Relaxed structures from a DFT study of a free-standing (010) film of 6 cation layers cut from antipolar orthorhombic (Pbca) Hf0.5Zr0.5O2; indexed on a 10.0 × 5.2 × 5.1 Å cell, Hf and Zr in alternate planes, with 2 HF taken up on each face per 51 Å² cell

They can include metastable forms, forms that only their symmetry keeps from distorting, and reference structures, such as a clean host or a free molecule. Many lattices were held, and may come from another functional. Learned potentials proposed many of the starting structures, and made any amorphous part.

A film (4 F, 4 H, 12 Hf, 48 O and 12 Zr atoms), relaxed in r2SCAN+rVV10:
80
Lattice="5.0634 0 0 0 10.0227 0 0 0 30.7" pbc="T T F"
H 0.278 4.595 7.013
H 1.633 8.91 7.624
F 4.925 0.335 7.901
O 0.052 4.647 7.945
F 2.528 5.307 7.877
O 2.33 9.538 7.895
O 2.287 2.491 8.193
O 0.305 7.608 8.212
Zr 3.579 3.715 9.013
Zr 3.926 8.749 8.993
Hf 1.335 1.086 9.178
Hf 1.142 6.109 9.202
O 2.946 7.146 9.717
O 4.652 2.154 9.753
O 2.443 4.777 10.428
O 4.983 4.833 10.391
O 0.039 9.769 10.427
O 2.571 9.857 10.389
O 2.014 2.206 10.922
O 0.518 7.192 10.954
Zr 3.823 1.161 11.488
Zr 3.744 6.169 11.498
Hf 1.187 3.847 11.862
Hf 1.305 8.865 11.866
O 4.411 2.929 12.349
O 3.155 7.943 12.335
O 0.047 0.238 12.927
O 2.45 5.244 12.927
O 2.558 0.252 13.079
O 5.001 5.265 13.08
O 1.849 2.899 13.619
O 0.651 7.915 13.623
Zr 3.744 3.857 14.128
Zr 3.816 8.871 14.126
Hf 1.249 1.158 14.492
Hf 1.249 6.169 14.491
O 4.412 2.101 14.948
O 3.152 7.112 14.942
O 5.049 4.788 15.576
O 2.513 9.799 15.576
O 2.498 4.792 15.671
O 5.062 9.801 15.67
O 1.867 2.13 16.255
O 0.634 7.14 16.255
Zr 3.785 1.165 16.744
Zr 3.778 6.176 16.743
Hf 1.212 3.87 17.105
Hf 1.288 8.881 17.105
O 4.394 2.929 17.577
O 3.17 7.94 17.576
O 0.048 0.257 18.169
O 2.452 5.269 18.169
O 2.562 0.23 18.316
O 5.001 5.243 18.315
O 1.864 2.907 18.864
O 0.636 7.919 18.863
Zr 3.727 3.831 19.371
Zr 3.837 8.842 19.37
Hf 1.288 1.15 19.735
Hf 1.212 6.162 19.735
O 4.522 2.147 20.249
O 3.043 7.158 20.248
O 5.004 4.75 20.81
O 2.559 9.761 20.81
O 2.435 4.846 20.865
O 0.065 9.857 20.865
O 2.079 2.154 21.475
O 0.422 7.166 21.475
Zr 3.876 1.105 22.061
Zr 3.688 6.117 22.061
Hf 1.123 3.762 22.225
Hf 1.378 8.773 22.225
O 4.759 2.582 22.997
O 2.805 7.594 22.997
F 2.377 0.299 23.329
F 0.124 5.311 23.329
O 2.676 4.52 23.358
O 4.888 9.531 23.358
H 3.372 3.927 23.687
H 4.191 8.937 23.686

A film (4 F, 4 H, 12 Hf, 48 O and 12 Zr atoms), relaxed in r2SCAN+rVV10:
80
Lattice="5.0634 0 0 0 10.0227 0 0 0 30.2" pbc="T T F"
H 0.823 4.006 7.006
H 1.703 9.016 7.007
F 4.969 0.322 7.415
O 0.152 4.573 7.417
F 2.621 5.334 7.415
O 2.375 9.583 7.417
O 2.232 2.568 7.734
O 0.294 7.578 7.733
Zr 3.638 3.734 8.513
Zr 3.951 8.744 8.514
Hf 1.356 1.092 8.706
Hf 1.17 6.104 8.706
O 4.642 2.145 9.247
O 2.947 7.156 9.248
O 2.467 4.764 9.943
O 4.998 4.844 9.907
O 0.059 9.776 9.943
O 2.591 9.856 9.907
O 1.998 2.183 10.464
O 0.527 7.195 10.464
Zr 3.833 1.159 11.012
Zr 3.757 6.171 11.012
Hf 1.205 3.849 11.379
Hf 1.321 8.861 11.379
O 4.418 2.934 11.854
O 3.171 7.945 11.855
O 0.061 0.235 12.443
O 2.465 5.247 12.443
O 2.574 0.253 12.596
O 5.015 5.264 12.596
O 1.859 2.903 13.138
O 0.667 7.915 13.138
Zr 3.758 3.857 13.643
Zr 3.831 8.868 13.643
Hf 1.263 1.157 14.006
Hf 1.263 6.169 14.006
O 4.424 2.099 14.458
O 3.166 7.11 14.458
O 5.062 4.786 15.091
O 2.527 9.797 15.091
O 2.512 4.79 15.185
O 0.014 9.801 15.185
O 1.879 2.127 15.77
O 0.647 7.138 15.77
Zr 3.798 1.162 16.258
Zr 3.792 6.174 16.258
Hf 1.225 3.868 16.619
Hf 1.302 8.879 16.619
O 4.406 2.927 17.09
O 3.184 7.938 17.09
O 0.061 0.254 17.683
O 2.465 5.266 17.683
O 2.576 0.228 17.828
O 5.015 5.24 17.829
O 1.876 2.904 18.376
O 0.651 7.915 18.376
Zr 3.74 3.827 18.883
Zr 3.851 8.838 18.883
Hf 1.301 1.147 19.247
Hf 1.226 6.158 19.247
O 4.534 2.142 19.759
O 3.058 7.153 19.759
O 5.019 4.744 20.322
O 2.573 9.756 20.322
O 2.449 4.842 20.378
O 0.079 9.853 20.378
O 2.092 2.151 20.986
O 0.436 7.162 20.986
Zr 3.889 1.101 21.573
Zr 3.702 6.112 21.573
Hf 1.138 3.759 21.737
Hf 1.391 8.77 21.737
O 4.772 2.58 22.506
O 2.821 7.591 22.506
F 2.389 0.296 22.838
F 0.142 5.309 22.838
O 2.692 4.514 22.871
O 4.902 9.527 22.872
H 3.391 3.918 23.192
H 4.203 8.931 23.194

A film (4 F, 4 H, 12 Hf, 48 O and 12 Zr atoms), relaxed in r2SCAN+rVV10:
80
Lattice="5.0634 0 0 0 10.0227 0 0 0 30.2" pbc="T T F"
H 0.835 4.04 7.003
H 1.714 9.049 7.006
F 4.98 0.36 7.412
O 0.164 4.608 7.414
F 2.633 5.371 7.412
O 2.386 9.618 7.415
O 2.246 2.603 7.728
O 0.305 7.615 7.728
Zr 3.65 3.77 8.511
Zr 3.964 8.781 8.511
Hf 1.368 1.129 8.702
Hf 1.182 6.141 8.702
O 4.655 2.182 9.244
O 2.959 7.193 9.244
O 2.48 4.802 9.94
O 5.011 4.882 9.904
O 0.071 9.814 9.94
O 2.603 9.893 9.904
O 2.011 2.222 10.46
O 0.539 7.234 10.46
Zr 3.845 1.198 11.01
Zr 3.769 6.209 11.009
Hf 1.217 3.888 11.376
Hf 1.333 8.899 11.376
O 4.431 2.972 11.852
O 3.182 7.983 11.852
O 0.073 0.274 12.441
O 2.477 5.286 12.44
O 2.585 0.292 12.594
O 5.028 5.303 12.594
O 1.872 2.942 13.136
O 0.677 7.953 13.135
Zr 3.771 3.897 13.641
Zr 3.843 8.908 13.641
Hf 1.275 1.197 14.004
Hf 1.275 6.208 14.004
O 4.436 2.139 14.457
O 3.177 7.15 14.456
O 0.011 4.827 15.089
O 2.539 9.838 15.089
O 2.524 4.83 15.183
O 0.025 9.841 15.183
O 1.891 2.168 15.768
O 0.658 7.179 15.767
Zr 3.809 1.203 16.257
Zr 3.803 6.214 16.256
Hf 1.236 3.909 16.617
Hf 1.313 8.92 16.617
O 4.418 2.967 17.089
O 3.195 7.978 17.089
O 0.073 0.296 17.681
O 2.477 5.307 17.681
O 2.587 0.269 17.827
O 5.026 5.28 17.828
O 1.888 2.945 18.375
O 0.661 7.957 18.375
Zr 3.751 3.869 18.883
Zr 3.862 8.88 18.882
Hf 1.313 1.189 19.247
Hf 1.237 6.2 19.247
O 4.547 2.186 19.761
O 3.067 7.197 19.761
O 5.029 4.787 20.322
O 2.585 9.798 20.322
O 2.46 4.884 20.377
O 0.091 9.895 20.376
O 2.104 2.192 20.987
O 0.446 7.204 20.986
Zr 3.901 1.143 21.573
Zr 3.713 6.154 21.573
Hf 1.147 3.799 21.736
Hf 1.403 8.81 21.735
O 4.784 2.62 22.509
O 2.829 7.63 22.509
F 2.402 0.335 22.84
F 0.149 5.348 22.84
O 2.7 4.556 22.87
O 4.913 9.568 22.869
H 3.397 3.962 23.197
H 4.216 8.974 23.197

A film (4 F, 4 H, 12 Hf, 48 O and 12 Zr atoms), relaxed in r2SCAN+rVV10:
80
Lattice="5.0634 0 0 0 10.0227 0 0 0 30.2" pbc="T T F"
H 4.212 0.923 6.979
H 1.63 8.912 7.052
O 4.877 0.345 7.374
O 2.306 9.495 7.437
F 5.056 4.627 7.501
F 2.494 5.221 7.453
O 2.415 2.389 7.697
O 0.27 7.547 7.737
Zr 3.941 8.734 8.516
Zr 3.571 3.702 8.593
Hf 1.337 1.064 8.681
Hf 1.147 6.108 8.748
O 4.721 2.189 9.31
O 2.92 7.134 9.257
O 4.995 4.837 9.939
O 0.058 9.765 9.95
O 2.585 9.859 9.915
O 2.45 4.78 9.986
O 2.081 2.238 10.416
O 0.51 7.201 10.483
Zr 3.841 1.158 11.007
Zr 3.751 6.17 11.038
Hf 1.199 3.836 11.403
Hf 1.32 8.866 11.394
O 4.432 2.918 11.894
O 3.163 7.943 11.87
O 0.064 0.235 12.454
O 2.461 5.24 12.47
O 2.574 0.254 12.606
O 5.012 5.262 12.618
O 1.867 2.889 13.148
O 0.663 7.914 13.153
Zr 3.758 3.854 13.666
Zr 3.83 8.87 13.658
Hf 1.263 1.152 14.025
Hf 1.261 6.169 14.026
O 4.429 2.097 14.485
O 3.165 7.112 14.477
O 5.061 4.785 15.112
O 2.527 9.797 15.108
O 2.51 4.79 15.206
O 0.013 9.797 15.203
O 1.882 2.128 15.787
O 0.647 7.138 15.79
Zr 3.798 1.162 16.278
Zr 3.79 6.174 16.278
Hf 1.224 3.867 16.64
Hf 1.301 8.879 16.639
O 4.407 2.926 17.113
O 3.183 7.938 17.111
O 0.061 0.255 17.703
O 2.465 5.266 17.704
O 2.575 0.228 17.85
O 5.014 5.241 17.85
O 1.877 2.905 18.398
O 0.649 7.917 18.398
Zr 3.739 3.829 18.906
Zr 3.85 8.841 18.905
Hf 1.301 1.148 19.27
Hf 1.225 6.16 19.27
O 4.534 2.145 19.784
O 3.056 7.156 19.783
O 5.018 4.747 20.345
O 2.572 9.759 20.345
O 2.448 4.844 20.401
O 0.078 9.854 20.4
O 2.091 2.152 21.01
O 0.436 7.163 21.01
Zr 3.889 1.104 21.597
Zr 3.701 6.115 21.597
Hf 1.136 3.76 21.76
Hf 1.391 8.771 21.76
O 4.772 2.581 22.532
O 2.819 7.593 22.532
F 2.39 0.297 22.865
O 2.689 4.518 22.893
F 0.137 5.309 22.865
O 4.902 9.529 22.894
H 3.387 3.924 23.221
H 4.204 8.935 23.22

A film (4 F, 4 H, 12 Hf, 48 O and 12 Zr atoms), relaxed in r2SCAN+rVV10:
80
Lattice="5.0634 0 0 0 10.0227 0 0 0 30.2" pbc="T T F"
H 4.214 0.926 6.979
H 1.632 8.907 7.053
O 4.879 0.347 7.373
O 2.307 9.492 7.436
F 5.055 4.623 7.506
F 2.494 5.216 7.456
O 2.425 2.384 7.69
O 0.271 7.547 7.733
Zr 3.945 8.736 8.515
Zr 3.568 3.698 8.6
Hf 1.342 1.065 8.676
Hf 1.148 6.108 8.746
O 4.731 2.191 9.31
O 2.92 7.138 9.255
O 4.996 4.839 9.94
O 0.062 9.768 9.948
O 2.589 9.864 9.914
O 2.45 4.788 9.987
O 2.096 2.251 10.403
O 0.511 7.205 10.479
Zr 3.847 1.16 11.005
Zr 3.754 6.174 11.037
Hf 1.203 3.841 11.401
Hf 1.324 8.869 11.391
O 4.439 2.92 11.894
O 3.167 7.947 11.868
O 0.068 0.238 12.453
O 2.465 5.243 12.47
O 2.579 0.259 12.604
O 5.016 5.266 12.617
O 1.873 2.891 13.144
O 0.666 7.917 13.151
Zr 3.763 3.857 13.663
Zr 3.834 8.874 13.656
Hf 1.267 1.155 14.022
Hf 1.265 6.173 14.024
O 4.434 2.101 14.483
O 3.169 7.116 14.474
O 0.002 4.789 15.11
O 2.531 9.801 15.105
O 2.515 4.793 15.204
O 0.017 9.801 15.201
O 1.886 2.132 15.785
O 0.651 7.142 15.788
Zr 3.803 1.166 16.276
Zr 3.795 6.178 16.275
Hf 1.229 3.872 16.638
Hf 1.305 8.883 16.637
O 4.41 2.93 17.11
O 3.188 7.942 17.108
O 0.065 0.259 17.7
O 2.469 5.27 17.702
O 2.579 0.232 17.848
O 5.018 5.245 17.848
O 1.88 2.909 18.396
O 0.654 7.921 18.396
Zr 3.744 3.832 18.903
Zr 3.854 8.844 18.903
Hf 1.305 1.152 19.267
Hf 1.23 6.163 19.267
O 4.538 2.148 19.78
O 3.061 7.16 19.78
O 5.023 4.75 20.343
O 2.577 9.763 20.343
O 2.453 4.848 20.398
O 0.083 9.858 20.398
O 2.096 2.157 21.007
O 0.44 7.168 21.007
Zr 3.894 1.107 21.593
Zr 3.707 6.118 21.593
Hf 1.142 3.765 21.758
Hf 1.395 8.775 21.757
O 4.776 2.586 22.527
O 2.824 7.597 22.528
F 2.396 0.301 22.862
O 2.696 4.522 22.891
F 0.145 5.315 22.861
O 4.908 9.535 22.892
H 3.394 3.926 23.216
H 4.211 8.942 23.221

A film (4 F, 4 H, 12 Hf, 48 O and 12 Zr atoms), relaxed in r2SCAN+rVV10:
80
Lattice="5.0634 0 0 0 10.0227 0 0 0 30.6" pbc="T T F"
H 2.045 4.851 7.003
H 1.651 8.946 7.474
O 2.506 5.274 7.737
F 4.935 0.332 7.81
F 0.028 4.653 7.838
O 2.336 9.552 7.806
O 2.294 2.505 8.116
O 0.282 7.592 8.126
Zr 3.581 3.749 8.933
Zr 3.929 8.76 8.9
Hf 1.341 1.099 9.088
Hf 1.166 6.132 9.114
O 2.948 7.15 9.63
O 4.665 2.166 9.653
O 5.01 4.848 10.293
O 0.046 9.777 10.337
O 2.58 9.87 10.299
O 2.471 4.793 10.358
O 2.027 2.22 10.837
O 0.532 7.209 10.882
Zr 3.837 1.178 11.392
Zr 3.769 6.186 11.42
Hf 1.205 3.861 11.779
Hf 1.318 8.883 11.779
O 3.168 7.957 12.248
O 4.425 2.946 12.258
O 0.06 0.256 12.838
O 2.469 5.26 12.847
O 2.573 0.269 12.991
O 5.019 5.28 12.993
O 1.863 2.915 13.533
O 0.665 7.935 13.541
Zr 3.76 3.872 14.042
Zr 3.83 8.888 14.038
Hf 1.263 1.172 14.404
Hf 1.266 6.188 14.404
O 4.426 2.115 14.859
O 3.167 7.129 14.856
O 0.001 4.804 15.487
O 2.527 9.815 15.488
O 2.514 4.807 15.584
O 0.013 9.817 15.583
O 1.88 2.145 16.167
O 0.649 7.154 16.17
Zr 3.799 1.18 16.656
Zr 3.793 6.192 16.656
Hf 1.226 3.886 17.017
Hf 1.302 8.897 17.017
O 4.407 2.945 17.488
O 3.185 7.956 17.488
O 0.062 0.273 18.081
O 2.466 5.285 18.081
O 2.576 0.246 18.227
O 5.015 5.258 18.227
O 1.878 2.922 18.774
O 0.65 7.934 18.775
Zr 3.74 3.846 19.282
Zr 3.851 8.857 19.282
Hf 1.301 1.166 19.646
Hf 1.227 6.177 19.646
O 4.535 2.162 20.159
O 3.057 7.173 20.159
O 5.018 4.764 20.721
O 2.573 9.775 20.721
O 2.449 4.86 20.777
O 0.079 9.872 20.776
O 2.092 2.17 21.386
O 0.436 7.181 21.386
Zr 3.889 1.12 21.973
Zr 3.702 6.131 21.973
Hf 1.137 3.777 22.136
Hf 1.391 8.788 22.136
O 4.772 2.598 22.907
O 2.819 7.609 22.907
F 2.389 0.314 23.24
F 0.138 5.326 23.241
O 2.69 4.535 23.27
O 4.901 9.545 23.269
H 3.387 3.941 23.597
H 4.203 8.951 23.595
